First-principles data

Formula	Symmetry	Theory	Remark	Result
tetragonal Cr$_{3}$V$_{33}$B$_{16}$As$_{6}$	I4	r2SCAN	-	energy above competing phases 10 meV/atom; states at Fermi level 0.36 per eV per atom
orthorhombic Li$_{3}$B$_{4}$H$_{15}$	Cmmm	r2SCAN	-	energy above competing phases 29 meV/atom
Y2NbS5	P1	r2SCAN+rVV10	-	energy above competing phases 49 meV/atom; states at Fermi level 0.09 per eV per atom
tetragonal FeMn$_{2}$MoSm$_{2}$Ge$_{4}$	P$\bar{4}$m2	r2SCAN	-	energy above competing phases 17 meV/atom; states at Fermi level 0.27 per eV per atom
cubic ordered W$_{1.5}$Mo$_{1.5}$Co$_{2}$BeC	F$\bar{4}$3m	r2SCAN	with spin-orbit coupling	energy above competing phases 42 meV/atom
BiGaO2(CO3)	Pnma	r2SCAN+rVV10	-	energy above competing phases -4 meV/atom
trigonal SnZn$_{3}$Se$_{5}$	P3m1	r2SCAN+rVV10	-	energy above competing phases 19 meV/atom
CaAlSn5	P-3m1	r2SCAN	-	energy above competing phases 28 meV/atom; states at Fermi level 0.10 per eV per atom
tetragonal Pd$_{4}$Nb$_{3}$C$_{3}$	P4/nmm	r2SCAN	-	energy above competing phases 100 meV/atom; states at Fermi level 0.54 per eV per atom
monoclinic TcBi$_{3}$O$_{7}$	P2$_{1}$	r2SCAN	with spin-orbit coupling	energy above competing phases 44 meV/atom
cubic In$_{2}$Ru$_{3}$La$_{5}$	I2$_{1}$3	r2SCAN	-	energy above competing phases -14 meV/atom; states at Fermi level 0.77 per eV per atom
triclinic WInBiSe$_{5}$	P$\bar{1}$	r2SCAN+rVV10	-	energy above competing phases 39 meV/atom; cohesive energy 3.93 eV/atom; states at Fermi level 0.03 per eV per atom
VB2O4	P21	r2SCAN+U	-	energy above competing phases 65 meV/atom
Na₂CoSn₅ intermetallic	#5	r2SCAN	-	energy above competing phases 146 meV/atom; states at Fermi level 0.22 per eV per atom
trigonal TiGaBiS$_{5}$	P3	r2SCAN+rVV10	-	energy above competing phases 49 meV/atom
monoclinic K$_{5}$SiN$_{3}$	P2$_{1}$/m	r2SCAN	-	energy above competing phases 22 meV/atom; cohesive energy 3.00 eV/atom; states at Fermi level 0.24 per eV per atom
ZrTiO3	Cc	r2SCAN+U	-	energy above competing phases 75 meV/atom
tetragonal ZnRhTa	P4/nmm	r2SCAN	-	energy above competing phases 9 meV/atom; states at Fermi level 0.44 per eV per atom
Ca2GaSnN3	Pnma	r2SCAN	-	energy above competing phases 8 meV/atom; cohesive energy 4.29 eV/atom
Cu2MgGeSe4	Pmn21	r2SCAN+rVV10	-	energy above competing phases 27 meV/atom
rhombohedral Sm$_{4}$Ba$_{3}$O$_{9}$	R3	r2SCANh	-	energy above competing phases 28 meV/atom
monoclinic Ga$_{2}$Nb$_{3}$LaB$_{4}$	P2/c	r2SCAN	-	energy above competing phases 49 meV/atom; cohesive energy 6.15 eV/atom; states at Fermi level 0.35 per eV per atom
monoclinic Sc$_{2}$Co$_{2}$Se$_{5}$	Cm	r2SCAN+rVV10	-	energy above competing phases 31 meV/atom
InVO4	P-1	r2SCAN	-	energy above competing phases 54 meV/atom